DFT results

Rh3IrZn in C2/m
functional: r2SCAN meta-GGA
average Bader charge of Rh: -0.11 e
average Bader charge of Ir: -0.15 e
average Bader charge of Zn: 0.48 e